Computed values

Ag2NiGaF7 weberite was studied in HSE06, where its sizes of the largest moments within atomic spheres (Ni) equals 1.76 μB.